Compound	Symmetry	Method	Result
YLaGeSe	R3m, rhombohedral	r²SCAN+rVV10	electrons per atom (filled shells, La 5d) 2.0; electrons per atom (filled shells, La 4f) 0.2; band centre from the Fermi level (filled shells, La 4f) -1.43 eV; electrons per atom (filled shells, Y 4d) 1.9; electrons per atom (filled shells, Ge 4s) 1.4; band centre from the Fermi level (filled shells, Ge 4s) -7.41 eV
TiNb4Mo3 intermetallic	Pmmm, orthorhombic	r2SCAN	shear modulus 59.8 GPa; Young's modulus 163 GPa; Poisson ratio 0.36; density 8.72 g/cm³; hydrostatic bulk modulus 200 GPa; universal anisotropy index 0.71